DFT results

Formula & Space group & System & Theory & Result \\
\hline
vacancy-ordered double perovskite Rb2TiCl6 & Fm-3m & (111) surface, 5.7 Å film & DFT (PBEsol) & avg. NN distance r_NN 2.564 Å; slab thickness between the outermost nuclei 2.713 Å; shortest nearest-neighbor distance 2.343 Å \\
Mg2CdZnO4 & P4mm & (110) surface, 11.1 Å film & DFT (PBE) & avg. NN distance r_NN 2.107 Å; slab thickness between the outermost nuclei 9.442 Å; shortest nearest-neighbor distance 1.996 Å \\
(100) NbIrSi surface & Pnma & thickness t = 6.4 Å & DFT (PBEsol) & avg. NN distance r_NN 2.453 Å; slab thickness between the outermost nuclei 6.076 Å; shortest nearest-neighbor distance 2.350 Å \\
(010) TaNbO5 surface & Cm & thickness t = 5.8 Å & DFT (PBE) & avg. NN distance r_NN 1.873 Å; slab thickness between the outermost nuclei 5.171 Å; shortest nearest-neighbor distance 1.796 Å \\
(100) WMo3 surface & C2/m & thickness t = 13.3 Å & DFT (r2SCAN) & avg. NN distance r_NN 2.678 Å; slab thickness between the outermost nuclei 11.03 Å; shortest nearest-neighbor distance 2.635 Å \\
PtNiAl2 & P21 & (100) surface, 9.5 Å film & DFT (PBEsol) & avg. NN distance r_NN 2.454 Å; slab thickness between the outermost nuclei 7.729 Å; shortest nearest-neighbor distance 2.413 Å \\
WMoGeSi3 & Amm2 & (010) surface, 4.6 Å film & DFT (PBE) & avg. NN distance r_NN 2.548 Å; slab thickness between the outermost nuclei 2.950 Å; shortest nearest-neighbor distance 2.509 Å \\
(100) CoNiGeSi surface & P2_1 & thickness t = 13.5 Å & DFT (PBEsol) & avg. NN distance r_NN 2.316 Å; slab thickness between the outermost nuclei 12.32 Å; shortest nearest-neighbor distance 2.261 Å \\
(010) GeSiO4 surface & P2_1/c & thickness t = 6.5 Å & DFT (PBEsol) & avg. NN distance r_NN 1.762 Å; slab thickness between the outermost nuclei 6.199 Å; shortest nearest-neighbor distance 1.706 Å \\
(11-20) LiGaAsI surface & R3m & thickness t = 6.2 Å & DFT (PBE) & avg. NN distance r_NN 2.565 Å; slab thickness between the outermost nuclei 4.717 Å; shortest nearest-neighbor distance 2.384 Å \\
(11-20) TiAl surface & P-6m2 & thickness t = 7.1 Å & DFT (PBEsol) & avg. NN distance r_NN 2.713 Å; slab thickness between the outermost nuclei 5.476 Å; shortest nearest-neighbor distance 2.678 Å \\
(100) Zr4CAs4 surface & I4/mmm & thickness t = 4.6 Å & DFT (PBEsol) & avg. NN distance r_NN 2.412 Å; slab thickness between the outermost nuclei 2.935 Å; shortest nearest-neighbor distance 1.986 Å \\
MgZnO2 & - & (11-20) film, about 8 Å thick ({110} on the underlying cubic axes), with Ni for the outermost Mg & DFT (PBEsol) & avg. NN distance r_NN 2.015 Å; vertical height h between the lowest and highest atoms 5.869 Å; shortest interatomic distance between a substituted site and the remainder of the film 1.976 Å \\
(001) Co2Cu2Al surface & I4/mmm & thickness t = 21.9 Å & DFT (PBE) & avg. NN distance r_NN 2.461 Å; slab thickness between the outermost nuclei 20.29 Å; shortest nearest-neighbor distance 2.441 Å \\
(11-20) CoNiCu2Al6 surface & P3m1 & thickness t = 4.0 Å & DFT (PBEsol) & avg. NN distance r_NN 2.409 Å; slab thickness between the outermost nuclei 2.254 Å; shortest nearest-neighbor distance 2.339 Å \\
(110) AgCuNiSn surface & F-43m & thickness t = 8.7 Å & DFT (PBEsol) & avg. NN distance r_NN 2.593 Å; slab thickness between the outermost nuclei 7.329 Å; shortest nearest-neighbor distance 2.552 Å \\
LiZnN & F-43m & (110) surface, 5.2 Å film & DFT (PBEsol) & avg. NN distance r_NN 2.034 Å; slab thickness between the outermost nuclei 3.988 Å; shortest nearest-neighbor distance 1.960 Å \\
(010) SnSiO4 surface & Cmmm & thickness t = 6.5 Å & DFT (PBE) & avg. NN distance r_NN 1.862 Å; slab thickness between the outermost nuclei 5.843 Å; shortest nearest-neighbor distance 1.744 Å \\
WOS & Cmmm & (100) surface, 13.8 Å film & DFT (PBEsol) & avg. NN distance r_NN 2.085 Å; slab thickness between the outermost nuclei 13.34 Å; shortest nearest-neighbor distance 1.854 Å \\
(11-20) NbMoN2 surface & P-6m2 & thickness t = 5.9 Å & DFT (PBEsol) & avg. NN distance r_NN 2.064 Å; slab thickness between the outermost nuclei 4.343 Å; shortest nearest-neighbor distance 2.017 Å \\
(001) AlTaO4 surface & P2/c & thickness t = 7.3 Å & DFT (r2SCAN) & avg. NN distance r_NN 1.860 Å; slab thickness between the outermost nuclei 6.526 Å; shortest nearest-neighbor distance 1.828 Å \\
(11-20) Al2PAs surface & R3m & thickness t = 7.9 Å & DFT (PBEsol) & avg. NN distance r_NN 2.367 Å; slab thickness between the outermost nuclei 6.580 Å; shortest nearest-neighbor distance 2.331 Å \\
Sc4COCl4 & P2/m & free-standing 2D crystal, 1L & PBE+D3(BJ) & avg. NN distance r_NN 2.386 Å; vertical height h between the lowest and highest atoms 5.779 Å; unit-cell parameter a 3.371 Å; cell parameter along the b axis 5.846 Å \\
monoclinic ZrO2 & P21/c & (001) surface, 10.4 Å film & DFT (PBEsol) & avg. NN distance r_NN 2.016 Å; slab thickness between the outermost nuclei 9.958 Å; shortest nearest-neighbor distance 1.964 Å \\